Calculated properties

According to transition-state theory on r2SCAN+rVV10, the reaction Mo(cht)(CO)2* + H2 → Mo(cht)(CO)2(H2) (which leaves the surface) on amorphous HfO2 with 6.7 OH per nm², carrying the product of Mo(cht)(CO)3 → Mo(cht)(CO)2* + CO (1.19 nm² cell, gas at 10 Pa) (remark: not checked against measurements; a higher saddle may lie on the way; one patch of a glass that a learned potential made; the precursor's own reaction is doubtful; the reference surface relaxed to a lower form; the surface rearranged as it relaxed) has a log10 of the site-normalised net rate (s⁻¹) at 150 °C, parallel reactions not considered of -6.1, a log10 of the site-normalised net rate (s⁻¹) at 250 °C, parallel reactions not considered of -4.1, a log10 of the site-normalised net rate (s⁻¹) at 350 °C, parallel reactions not considered of -2.9 and a log10 of the site-normalised net rate (s⁻¹) at 450 °C, parallel reactions not considered of -2.0.

At the ωB97M-V//r2SCAN+rVV10 level, the reaction MoOF3* + H2 → MoHOF2* + HF on amorphous MoO3 with a surface OH density of 4.1 per nm², a proxy for native molybdenum oxide, with the product of O-H* + MoOF4 → O-MoOF3* + HF in place (1.46 nm² cell) (remark: not checked against measurements; one patch of a glass that a learned potential made; the precursor's own reaction is doubtful) shows a reaction energy to the fully separated products, referenced to the separated reactants of 0.92 eV.

According to transition-state theory on optB88-vdW//r2SCAN+rVV10, H2 adsorbed on a full inhibitor layer of butyltrihydroxysilane (bound by Si(nBu)(OH)3 → SiC4H11O3* + ½ H2; 5.6 per nm²) on clean TiN (100) facet (1.78 nm² cell) (remark: r2SCAN+rVV10 missed its lab check on layers' densities and losses) has a log10 of the molecular desorption rate constant in s⁻¹ at 150 °C of 11.8, a log10 of the molecular desorption rate constant in s⁻¹ at 250 °C of 11.7, a log10 of the molecular desorption rate constant in s⁻¹ at 350 °C of 11.7 and a log10 of the molecular desorption rate constant in s⁻¹ at 450 °C of 11.6.

At the transition-state theory on r2SCAN+rVV10 level, the reaction Ru(EtCp)2 → C14H17Ru* + H* (by C-H scission; Ru(EtCp)2 = bis(ethylcyclopentadienyl)ruthenium) at a full inhibitor layer of (diethylamino)trimethylsilane (bound by SiMe3(NEt2) → SiC7H18N* + ½ H2; 1.9 per nm²), less one molecule per cell, on bare Ru(0001) surface (1.57 nm² cell, gas at 10 Pa) (remark: not checked against measurements; an unconfirmed saddle; assumes that the H is carried off; the inhibitors move aside, over an unknown barrier; with estimated vibrations) shows a log10 of the site-normalised net rate (s⁻¹) at 150 °C, parallel reactions not considered of 3.4, a log10 of the site-normalised net rate (s⁻¹) at 250 °C, parallel reactions not considered of 4.1 and a log10 of the site-normalised net rate (s⁻¹) at 350 °C, parallel reactions not considered of 4.1.